Simulation summary

orthorhombic ZnLa2O4 [Pnma] by r2SCAN meta-GGA → net magnetization 0.00 μB per atom
wurtzite LiF [P63mc] by r2SCAN meta-GGA → shear modulus 21.8 GPa, Young modulus 58.1 GPa; vs measured: LiF (Fm-3m): shear modulus 49 GPa, Young's modulus 110 GPa
monoclinic P4O6Se(10-1) surface [P21/c] by r2SCAN+rVV10 → surface energy σ 0.14 J/m²
trigonal Cu6Ge2HI6Br [P3m1] by HSE06+D3 → net magnetization 0.00 μB per atom
tetragonal magnesium orthogermanate [I-42d], temperature: 300 by Boltzmann equation in r2SCAN → average κ_L at 300 K (BTE, r2SCAN) 14.65 W m⁻¹ K⁻¹, lattice contribution to the thermal conductivity along the least conducting axis at 300 K, calculated by solving the BTE with the r²SCAN functional 14.53 W m⁻¹ K⁻¹, lattice thermal conductivity anisotropy ratio κ_max/κ_min at 300 K (BTE, r2SCAN) 1.02, mean phonon Γ/ω at 300 K (r2SCAN BTE) 1.00 %, relative coherence contribution to the lattice thermal conductivity at 300 K (BTE, r2SCAN) 4.00 %
monoclinic VLiO2 [C2/m], temperature: 300 by Boltzmann equation in the hybrid HSE06 → mode-averaged relative phonon linewidth ⟨Γ/ω⟩ (HSE06 + BTE, 300 K) 3.02 %, relative weight of the Wigner coherence term in κ_lat at 300 K (BTE with the HSE06 hybrid functional) 3.46 %
tetragonal LiCsS [P4/nmm] by r2SCAN meta-GGA → net magnetization 0.00 μB per atom
KNa2PO4 [Pmn21] by r2SCAN meta-GGA → shear modulus 19 GPa, Young modulus 51 GPa